First-principles data

- initially clean Cu(100) after adsorption of 11.8 N atoms per nm², surface unit cell of 1.01 nm²: rev-vdW-DF2//r²SCAN+rVV10 (remark: r2SCAN+rVV10 missed its lab check on level shifts; the slab may be too thin) φ 4.79 eV, Φ(modified) − Φ(unmodified) 0.03 eV
- an adlayer of atomic Mo on Mo(110), 1.12 nm² cell: rev-vdW-DF2 (remark: lies above a mixture of thinner and denser layers in rev-vdW-DF2) eΦ at an adsorbate coverage of 3.6 per nm² 4.12 eV, layer-averaged Bader charge of the adsorbates at a surface density of 3.6 nm⁻² -0.07 e, eΦ at an adsorbate coverage of 5.3 per nm² 4.09 eV, layer-averaged Bader charge of the adsorbates at a surface density of 5.3 nm⁻² -0.09 e, eΦ at an adsorbate coverage of 7.1 per nm² 4.36 eV, layer-averaged Bader charge of the adsorbates at a surface density of 7.1 nm⁻² -0.09 e
- C2H4 on Ir(211), 1.09 nm² surface supercell: rev-vdW-DF2 (remark: a forced packing, past saturation) eΦ at an adsorbate coverage of 7.3 per nm² 4.30 eV, layer-averaged Bader charge of the adsorbates at a surface density of 7.3 nm⁻² -0.20 e, eΦ at an adsorbate coverage of 8.2 per nm² 4.08 eV, layer-averaged Bader charge of the adsorbates at a surface density of 8.2 nm⁻² -0.20 e
- CH3COCHCOCH3 adsorbate layer on the ruthenium (10-15) surface, 1.69 nm² cell, acac: acetylacetonate: rev-vdW-DF2 eΦ at an adsorbate coverage of 2.4 per nm² 3.75 eV, layer-averaged Bader charge of the adsorbates at a surface density of 2.4 nm⁻² -0.81 e, eΦ at an adsorbate coverage of 3.0 per nm² 3.16 eV, layer-averaged Bader charge of the adsorbates at a surface density of 3.0 nm⁻² -0.76 e, eΦ at an adsorbate coverage of 4.1 per nm² 3.33 eV, layer-averaged Bader charge of the adsorbates at a surface density of 4.1 nm⁻² -0.68 e